At the PBEsol level, Sr3CaZn2N4 in Amm2, no. 38 shows a mean Sr–neighbor distance (5 nearest neighbors) of 2.640 Å.